Simulation summary

| Formula | Space group | Theory | Result | measured |
|---|---|---|---|---|
| GaYF6 | R-3 | r2SCAN+rVV10 | density 4.15 g/cm³; E_hull (compound itself excluded from the hull) 61 meV per atom; cohesive energy 5.27 eV atom⁻¹ | - |
| Ba3BiO | Pm-3m | DFT-PBE | density 6.46 g/cm³; E_hull (compound itself excluded from the hull) 38 meV per atom; cohesive energy 3.75 eV atom⁻¹; total density of states (TDOS) at E_F 0.59 per eV per atom | - |
| Ce2H3N3 | Pm | r2SCAN+rVV10 | density 5.66 g/cm³; E_hull (compound itself excluded from the hull) 34 meV per atom; cohesive energy 4.79 eV atom⁻¹ | - |
| Al3Ga2Ge3Te4 | Pmn2_1 | optB86b-vdW | density 4.67 g/cm³; total density of states (TDOS) at E_F 0.26 per eV per atom | - |
| MgPr | Pm-3m | DFT (r2SCAN) | density 4.55 g/cm³; E_hull (compound itself excluded from the hull) -17 meV per atom; total density of states (TDOS) at E_F 1.04 per eV per atom | - |
| Ag4Pd9Ba4 | R-3m | DFT (r2SCAN) | density 8.67 g/cm³; E_hull (compound itself excluded from the hull) 48 meV per atom; cohesive energy 3.75 eV atom⁻¹; total density of states (TDOS) at E_F 0.28 per eV per atom | - |
| CuRhAs4 | P2/m | r2SCAN+rVV10 | density 7.31 g/cm³; cohesive energy 3.91 eV atom⁻¹; total density of states (TDOS) at E_F 0.395 per eV per atom | - |
| Eu2O2I | P-3m1 | DFT (r2SCAN) | density 7.02 g/cm³; cohesive energy 5.15 eV atom⁻¹; total density of states (TDOS) at E_F 1.75 per eV per atom | - |
| adamite (Zn2AsO5H) | - | r2SCAN+rVV10 | density 4.51 g/cm³; E_hull (compound itself excluded from the hull) -14 meV per atom; cohesive energy 4.08 eV atom⁻¹ | density = 4.43 g/cm³ (adamite, single crystal, natural, Mapimi, near-pure analysis) |
| Os2Sc | P6_3/mmc | DFT (r2SCAN) | density 14.26 g/cm³; E_hull (compound itself excluded from the hull) -181 meV per atom; cohesive energy 7.18 eV atom⁻¹; total density of states (TDOS) at E_F 0.88 per eV per atom | - |
| PaGdBa2O6 | P2_1/c | DFT (r2SCAN) | density 7.41 g/cm³; E_hull (compound itself excluded from the hull) -54 meV per atom; cohesive energy 6.75 eV atom⁻¹ | - |
| europium disilicide | P6/mmm | DFT (r2SCAN) | density 5.65 g/cm³; E_hull (compound itself excluded from the hull) 42 meV per atom; cohesive energy 4.37 eV atom⁻¹; total density of states (TDOS) at E_F 0.49 per eV per atom | EuSi2 (phase not stated): density = 5.46 g/cm³ (298 K, tetragonal crystals) |